Simulation summary

harmonic transition-state theory on rev-vdW-DF2 run on HCl(ads) → Cl(ads) + H(ads) on Rh(111) at 6.0 nm⁻² I precoverage, supercell area of 1.01 nm² (remark: this method missed its lab check on clean surfaces' barriers) finished: log10 of the forward rate constant in s⁻¹ (200 °C) = 10.8, log10 of the forward rate constant in s⁻¹ (300 °C) = 10.9, log10 of the forward rate constant in s⁻¹ (400 °C) = 11.1, log10 of the backward rate constant in s⁻¹ (300 °C, per site at unit coverages) = 6.7
harmonic transition-state theory on rev-vdW-DF2 run on dissociation of adsorbed H2O into adsorbed OH and H on the Al/Rh-terminated RhAl(110) surface (remark: this method missed its lab check on barriers) finished: log10 of the forward rate constant in s⁻¹ (200 °C) = 8.5, log10 of the forward rate constant in s⁻¹ (300 °C) = 9.1, log10 of the forward rate constant in s⁻¹ (400 °C) = 9.6, log10 of the backward rate constant in s⁻¹ (300 °C, per site at unit coverages) = 3.3, log10 of the reaction probability per collision from the gas (300 °C) = -1.7
harmonic transition-state theory on optB88-vdW//rev-vdW-DF2 run on surface reaction CCH2CH2C(ads) + O(ads) → CCH2CHC(ads) + OH(ads) on Ru(0001) (remark: the same calculation in rev-vdW-DF2 missed its lab check on barriers) finished: log10 of the forward rate constant in s⁻¹ (200 °C, per site at unit coverages) = -3.2, log10 of the forward rate constant in s⁻¹ (300 °C, per site at unit coverages) = -0.5, log10 of the forward rate constant in s⁻¹ (400 °C, per site at unit coverages) = 1.5, log10 of the backward rate constant in s⁻¹ (300 °C, per site at unit coverages) = 4.3
harmonic transition-state theory on rev-vdW-DF2 run on the reaction SiI* + H* → HI* + Si* on Ni-terminated δ-Ni2Si(100) (axes b < a < c) (remark: this method missed its lab check on barriers; a bond is so stretched that an adsorbate may be little more than its pieces; a lower path, on which other bonds change too, may exist) finished: log10 of the forward rate constant in s⁻¹ (200 °C, per site at unit coverages) = -0.5, log10 of the forward rate constant in s⁻¹ (300 °C, per site at unit coverages) = 1.8, log10 of the forward rate constant in s⁻¹ (400 °C, per site at unit coverages) = 3.4
harmonic transition-state theory on rev-vdW-DF2 run on surface reaction Al(CH3CH(CH2)CH3)3(ads) + IrCl(CO)3(ads) → Al(CH3CH(CH2)CH3)3Cl(ads) + Ir(CO)3(ads) on Al/Ir-terminated IrAl(110) (remark: this method missed its lab check on barriers; only an estimate, as no saddle converged) finished: log10 of the forward rate constant in s⁻¹ (200 °C, per site at unit coverages) = 9.8, log10 of the forward rate constant in s⁻¹ (300 °C, per site at unit coverages) = 10.2, log10 of the forward rate constant in s⁻¹ (400 °C, per site at unit coverages) = 10.6
harmonic transition-state theory on optB88-vdW//rev-vdW-DF2 run on the reaction SiH3F* → SiH2F* + H* on W(110) (remark: the same calculation in rev-vdW-DF2 missed its lab check on barriers; it probably has a faster way to split) finished: log10 of the forward rate constant in s⁻¹ (200 °C) = 12.7, log10 of the forward rate constant in s⁻¹ (300 °C) = 12.8, log10 of the forward rate constant in s⁻¹ (400 °C) = 12.8, log10 of the backward rate constant in s⁻¹ (300 °C, per site at unit coverages) = 9.8, log10 of the reaction probability per collision from the gas (300 °C) = 0.0
harmonic transition-state theory on r²SCAN+rVV10//rev-vdW-DF2 run on the reaction SiH3SiH* → SiH3* + SiH* on Si-terminated tetragonal WSi2(112) (remark: the same calculation in rev-vdW-DF2 missed its lab check on barriers) finished: log10 of the forward rate constant in s⁻¹ (200 °C) = 5.1, log10 of the forward rate constant in s⁻¹ (300 °C) = 6.4, log10 of the forward rate constant in s⁻¹ (400 °C) = 7.3, log10 of the backward rate constant in s⁻¹ (300 °C, per site at unit coverages) = 3.4
harmonic transition-state theory on optB88-vdW//rev-vdW-DF2 run on decomposition of SiCl2* to SiCl* + Cl* over silicon-terminated C54 TiSi2(111) with additional preadsorbed silicon (17.6 atoms/nm²), supercell area of 1.36 nm² (remark: the same calculation in rev-vdW-DF2 missed its lab check on clean surfaces' barriers; the surface itself rearranges; the layer rearranges into a lower form than its reference; the layer has a lower arrangement that the search missed; the search may have missed a lower arrangement of the layer) finished: log10 of the forward rate constant in s⁻¹ (200 °C) = 3.3, log10 of the forward rate constant in s⁻¹ (300 °C) = 5.0, log10 of the forward rate constant in s⁻¹ (400 °C) = 6.1